First-principles data

When CoF6Zn2 (R3) is calculated with r²SCAN+U shifted to the HSE06 gap, the real part of the refractive index at 589 nm with the electric field perpendicular to c is 1.52 and the refractive index along the c axis at 589 nm is 1.51. When BSe6Y3 (Cmc21) is calculated with r²SCAN+rVV10, the electron DOS effective mass is 1.6 m_e, the conduction-band effective DOS at 300 K is 4.9e+19 cm^-3, the energy separation between the two lowest conduction bands is 0.05 eV, the mh* is 0.88 m_e, the m*_DOS,h is 2.1 m_e and the effective density of states for holes at T = 300 K is 7.7e+19 cm^-3. We ran DFT (r2SCAN) on AlLaNiPd (P-3m1) and found that its mean La Bader volume is 22.8 Å³, its mean Ni Bader volume is 19.8 Å³, its mean Pd Bader volume is 25.0 Å³ and its mean Al Bader volume is 11.2 Å³. We ran r²SCAN+rVV10 on TlNpS2Cl (P21/m) and found that its minimum neptunium–chlorine bond distance d_min is 2.59 Å, its minimum neptunium–sulfur bond distance d_min is 2.66 Å and its minimum thallium–sulfur bond distance d_min is 3.19 Å.